DFT results

Formula; Space group; Method; Result; experiment
ZnNa₂SiTe₄; I-4, #82; r2SCAN; "volumetric mass density 4.11 g/cm³; decomposition energy (negative if stable) 34 meV atom⁻¹; crystal binding energy relative to isolated atoms 2.79 eV per atom"; -
Ba2MnO3; C2/c; r²SCAN+U; "volumetric mass density 5.86 g/cm³; decomposition energy (negative if stable) -20 meV atom⁻¹"; -
Co₂Fe₅; R-3m, #166; OFR2; "volumetric mass density 8.44 g/cm³; N(EF) 0.39 per eV per atom"; -
Zn₈Ni₄Ce; I4/mmm, #139; r2SCAN; "volumetric mass density 8.18 g/cm³; decomposition energy (negative if stable) 31 meV atom⁻¹; crystal binding energy relative to isolated atoms 2.91 eV per atom; N(EF) 0.64 per eV per atom"; -
Dy4Ni3Ir; Pmm2; r2SCAN; "volumetric mass density 10.54 g/cm³; decomposition energy (negative if stable) 25 meV atom⁻¹; N(EF) 0.69 per eV per atom"; -
InLa₂Te; P4/mmm, #123; r²SCAN+rVV10; "volumetric mass density 7.02 g/cm³; decomposition energy (negative if stable) 150 meV atom⁻¹; crystal binding energy relative to isolated atoms 4.51 eV per atom; N(EF) 0.72 per eV per atom"; -
Nb₂Ta₃B₆; Cmmm, #65; r2SCAN; "volumetric mass density 11.19 g/cm³; decomposition energy (negative if stable) 11 meV atom⁻¹; crystal binding energy relative to isolated atoms 7.56 eV per atom; N(EF) 0.24 per eV per atom"; -
KCu4S3; P4/mmm; r2SCAN; "volumetric mass density 4.68 g/cm³; decomposition energy (negative if stable) 3 meV atom⁻¹; crystal binding energy relative to isolated atoms 3.68 eV per atom; N(EF) 0.42 per eV per atom"; density = 4.565 g/cm³ (tetragonal, X-ray density)
Pb₂ZnCdAs₄; I-4, #82; HSE06+D3; "volumetric mass density 6.86 g/cm³; decomposition energy (negative if stable) 128 meV atom⁻¹"; -
TiLi₈S₆; P6₃cm, #185; r2SCAN; "volumetric mass density 1.80 g/cm³; decomposition energy (negative if stable) 19 meV atom⁻¹; crystal binding energy relative to isolated atoms 3.84 eV per atom"; -
InZnBa; C2/m, #12; r2SCAN; "volumetric mass density 5.95 g/cm³; decomposition energy (negative if stable) 54 meV atom⁻¹; crystal binding energy relative to isolated atoms 2.38 eV per atom; N(EF) 0.79 per eV per atom"; -
AuGeTe; P-3m1, #164; r²SCAN+D4; "volumetric mass density 8.89 g/cm³; decomposition energy (negative if stable) 143 meV atom⁻¹; N(EF) 0.46 per eV per atom"; -
Ge₃As₂P; C2/m, #12; r2SCAN; "volumetric mass density 4.57 g/cm³; decomposition energy (negative if stable) 1 meV atom⁻¹; crystal binding energy relative to isolated atoms 3.51 eV per atom"; -
ordered Mg₀.₅Zn₀.₅O; Pmc2₁, #26; r2SCAN; "volumetric mass density 4.28 g/cm³; decomposition energy (negative if stable) 51 meV atom⁻¹; crystal binding energy relative to isolated atoms 4.47 eV per atom"; -
ordered Mg₀.₂₅Hg₀.₇₅S; I-42m, #121; r2SCAN; "volumetric mass density 6.23 g/cm³; decomposition energy (negative if stable) 38 meV atom⁻¹; crystal binding energy relative to isolated atoms 2.43 eV per atom"; -
Ba₃Ti₃O₁₂B₂; P-62m, #189; r2SCAN; "volumetric mass density 4.99 g/cm³; decomposition energy (negative if stable) 14 meV atom⁻¹; crystal binding energy relative to isolated atoms 6.55 eV per atom"; -
RuScB₄; Cmmm, #65; r2SCAN; "volumetric mass density 5.56 g/cm³; decomposition energy (negative if stable) 31 meV atom⁻¹; crystal binding energy relative to isolated atoms 6.52 eV per atom; N(EF) 0.19 per eV per atom"; -
InCo; P6/mmm, #191; PBEsol; "volumetric mass density 8.60 g/cm³; decomposition energy (negative if stable) 88 meV atom⁻¹; N(EF) 1.54 per eV per atom"; -
InPtGe; Cmce, #64; r2SCAN; "volumetric mass density 11.13 g/cm³; decomposition energy (negative if stable) 67 meV atom⁻¹; crystal binding energy relative to isolated atoms 4.39 eV per atom; N(EF) 0.26 per eV per atom"; -
BiPd₂Ca₂; Immm, #71; r2SCAN; "volumetric mass density 7.09 g/cm³; decomposition energy (negative if stable) 48 meV atom⁻¹; crystal binding energy relative to isolated atoms 3.72 eV per atom; N(EF) 0.37 per eV per atom"; -
AuCuHf; I4mm, #107; r2SCAN; "volumetric mass density 14.57 g/cm³; decomposition energy (negative if stable) 64 meV atom⁻¹; crystal binding energy relative to isolated atoms 4.93 eV per atom; N(EF) 0.32 per eV per atom"; -
LaZrPd6; P4/mmm; r2SCAN; "volumetric mass density 10.46 g/cm³; decomposition energy (negative if stable) 5 meV atom⁻¹; crystal binding energy relative to isolated atoms 5.10 eV per atom; N(EF) 0.20 per eV per atom"; -
Hf₂Te; C2/m, #12; vdW-DF-cx; "volumetric mass density 11.52 g/cm³; decomposition energy (negative if stable) -6 meV atom⁻¹; N(EF) 0.52 per eV per atom"; -
Bi₄GeSe₄; P-3m1, #164; r²SCAN+D4; "volumetric mass density 7.75 g/cm³; decomposition energy (negative if stable) 63 meV atom⁻¹; N(EF) 0.07 per eV per atom"; -
In₂IrRh; Fm-3m, #225; r2SCAN; "volumetric mass density 13.11 g/cm³; crystal binding energy relative to isolated atoms 4.67 eV per atom; N(EF) 0.57 per eV per atom"; -
BiMg₂N; R-3m, #166; r2SCAN; "volumetric mass density 6.41 g/cm³; decomposition energy (negative if stable) 29 meV atom⁻¹; crystal binding energy relative to isolated atoms 3.24 eV per atom; N(EF) 0.10 per eV per atom"; -
Ta₂ZrC₂; R-3m, #166; r2SCAN; "volumetric mass density 11.73 g/cm³; decomposition energy (negative if stable) -9 meV atom⁻¹; crystal binding energy relative to isolated atoms 8.20 eV per atom; N(EF) 0.19 per eV per atom"; -
IrBi2; Pnnm; r²SCAN+rVV10; "volumetric mass density 13.50 g/cm³; decomposition energy (negative if stable) 26 meV atom⁻¹; crystal binding energy relative to isolated atoms 4.26 eV per atom; N(EF) 0.36 per eV per atom"; -
AlY₂Te; Cmcm, #63; r2SCAN; "volumetric mass density 5.05 g/cm³; decomposition energy (negative if stable) -19 meV atom⁻¹; crystal binding energy relative to isolated atoms 4.59 eV per atom; N(EF) 0.61 per eV per atom"; -
PbNiB₂O₆; R-3, #148; r²SCAN+U; "volumetric mass density 6.35 g/cm³; decomposition energy (negative if stable) -12 meV atom⁻¹"; -
Ba6HfO8; Fm-3m; r2SCAN; "volumetric mass density 6.03 g/cm³; decomposition energy (negative if stable) 67 meV atom⁻¹; crystal binding energy relative to isolated atoms 5.76 eV per atom"; -
BaO₃; Aea2, #41; r2SCAN; "volumetric mass density 4.59 g/cm³; decomposition energy (negative if stable) 103 meV atom⁻¹; crystal binding energy relative to isolated atoms 4.11 eV per atom"; -